Simulation summary

[HSE06//r2SCAN+rVV10] initially bare a-InGaZnO4 after replacement of 6.0 O/nm² with Cl (2 Cl per O replaced), removal of one surface atom as InCl3(g), 1.16 nm² cell (remark: not checked against measurements; a rebuilt layer, which a real surface needn't reach; an upper bound; one patch of a glass that a learned potential made): energy of removal at the most favourable site found, using surface ligands where any are needed = 0.42 eV
[PBE0-D3(BJ)] gas-phase reaction Hf(CF3)Cl3 → HfCl3 + CF3: Hf-C bond distance to the departing ligand in the reactant complex = 2.272 Å, total WMBO to the leaving ligand = 0.73, compliance-based force constant of the bond that breaks = 186 N/m, q_Bader(LG), reactant (LG = leaving group) = -0.60 e, electronic dissociation energy to unrelaxed fragments = 325 kJ mol⁻¹
[PBEsol on HSE06 geometries] beta-N4Si3, Ta interstitial, charge +1, spin 1, about S6 symmetry, nucleus: Si with 4 N at 1.71 to 1.77 Å, 2.82 Å from the atom with the most spin, mean of 6 alike (remark: the isotropic part lacks core polarization): Fermi-contact hyperfine coupling a for silicon-29 = 0.05 MHz, ²⁹Si anisotropic HFCC A_aniso (A∥ = A_iso + 2A_aniso) = -0.53 MHz
[r2SCAN+rVV10//rev-vdW-DF2] reaction 10 Al(CH3)2Cl(g) + TiF4(g) + 7/2 H2(g) → TiAl(s) + 4 Al(CH3)2F(g) + 5 Al(CH3)Cl2(g) + 7 CH4(g) (remark: this method missed its lab check, putting depositions too far uphill): reaction energy (electronic) = -4.93 eV, Gibbs free energy change at 200 °C for gaseous reactants and products each at 1 bar = -4.55 eV, Gibbs free energy change at 300 °C for gaseous reactants and products each at 1 bar = -4.58 eV, Gibbs free energy change at 400 °C for gaseous reactants and products each at 1 bar = -4.61 eV
[scalar-relativistic r2SCAN] isolated C⁰–Bi⁰ atom pair, lowest electronic state found, spin-unrestricted: expectation value of the S² operator with the atoms 0.5 Å apart = 0.75, expectation value of the S² operator with the atoms 0.6 Å apart = 0.75, expectation value of the S² operator with the atoms 0.7 Å apart = 0.75, expectation value of the S² operator with the atoms 0.8 Å apart = 0.75, expectation value of the S² operator with the atoms 0.9 Å apart = 0.75, expectation value of the S² operator with the atoms 1 Å apart = 0.75
[ωB97M-V//ωB97X-D3(BJ)] the gas-phase dissociative electron attachment e⁻ + SiF3(NCO) → SiF3 + NCO⁻ (remark: not checked against measurements): Eth (thermochemical, 0 K) = 2.04 eV
[HSE06 on r2SCAN geometries] amorphous In-Ga-Zn oxide (In:Ga:Zn = 4:1:1), O vacancy holding one H (charge 0; as H on metal; the missing O was bonded to 1 In and 2 Ga; nearest metals In at 1.9 Å, Zn at 2.0 Å, In at 2.4 Å, In at 2.5 Å and Ga at 3.4 Å) (remark: not checked against measurements; a learned potential made the glass; the structure isn't a minimum in HSE06; this form is never the stable one in HSE06): In, Ga and H hyperfine-induced ESR width (SD of the full spectrum about its centre) = 380.3 mT, square root of the second central moment of the full EPR spectrum due to In, Ga and H hyperfine interactions without the nucleus contributing most = 5.9 mT, unpaired-spin participation ratio relative to the cell size (about 170 atoms) = 0.036
[HSE06 on r2SCAN geometries] GaN in P63mc, hexagonal, Ca_Ga at the (0001) I1 stacking fault, charge -1 (remark: not checked against measurements): dopant segregation energy at the site closest to the fault plane, taken from the side of the polar fault with the lower dopant energy, negative values meaning segregation is favored = 0.073 eV, dopant segregation energy at the most favorable site near the fault, taken from the side of the polar fault with the lower dopant energy, negative values meaning segregation is favored = -0.002 eV
[r2SCAN-D4//ωB97X-D3(BJ)] gas-phase negative ion formation via e⁻ + OsBr4 → OsBr3⁻ + Br (remark: not checked against measurements; a ground state's spin is unsure): Eth (thermochemical, 0 K) = -0.07 eV
[PBEsol] Si(001)-2×1 surface without adsorbates, band of the Ge-Si stretch of SiH2 bonded to C and Ge (one mode per cell) at the reacting site after the step SiH3CH3(g) → SiH2CH3* + H* (at neighbouring atoms of two dimers in one row (bare Si and bare Ge)), 2.4 nm² cell (remark: not checked against measurements; the product may have lower forms): infrared intensity per cell for polarization perpendicular to the surface = 0.1 km/mol
[r2SCAN+rVV10] AlOF in amorphous form, reaction Al(OCH3)2* + F* + CH3OH(g) → Al(OCH3)3* + HF(g) at a top Al atom (originally bonded to 4 F and 2 O), in a rebuilt form of the surface, 1.39 nm² cell (remark: not checked against measurements; one site of one small amorphous model): ΔE of ligand uptake = 0.34 eV
[PBEsol + Boltzmann transport with a constant mean free path] Lu5Sn3 in P63/mcm, hexagonal, r2SCAN structure (remark: not checked against measurements): [ρ(B) − ρ(0)]/ρ(0) (orbital, B ⊥ J, mean of three axes, Bλ = 100 T nm) = 3.3 %, [ρ(B) − ρ(0)]/ρ(0) (orbital, B ⊥ J, mean of three axes, Bλ = 1000 T nm) = 59 %, longitudinal orbital MR ratio [ρ(B) − ρ(0)]/ρ(0) at Bℓ = 100 T nm, three-axis mean = 1.5 %, longitudinal orbital MR ratio [ρ(B) − ρ(0)]/ρ(0) at Bℓ = 1000 T nm, three-axis mean = 21 %
[rev-vdW-DF2] bare W(110), ordered monolayer of the thiol C6H5F9S (R-SH → RS* + ½ H2, R = 1H,1H,2H,2H-perfluorohexyl), 3.54 molecules per nm², 1 per cell: number of gauche torsions along the tails, Ng = 0 per cell, average number of bonds between adsorbate and surface, Nb = 4 per molecule, bond length ⟨r(S_mol–W_surf)⟩ = 2.63 Å
[B2GP-PLYP-D3(BJ)//ωB97X-D3(BJ)] gas-phase electron–NClBr2 collision process yielding the NBr2⁺ fragment ion, a neutral Cl atom and 2 free electrons (remark: not checked against measurements): Eth (thermochemical, 0 K) = 11.02 eV
[r2SCAN-D4/SMD//B3LYP-D4 with no outer waters and a literature proton hydration energy] aqueous equilibrium [Bi(NH3)2(H2O)6]³⁺ ⇌ [Bi(NH3)2(OH)(H2O)3]²⁺ + 2 H2O + H⁺ (remark: the same calculation in ωB97M-V/SMD missed its lab check; the method's mean absolute error on like measurements is 4.0 log units): −log₁₀ Ka (T = 25 °C) = -2.3
[PBEsol] MoSi2 in I4/mmm, tetragonal, P randomly substituted for Si, 12.2 per 100 lattice sites, or 18% of the Si sites: rms displacement u_rms of atoms from their lattice sites = 0.03 Å, largest principal strain against the perfect crystal at equal volume (in any cell, uncertain by up to 2 points) = 0.2 %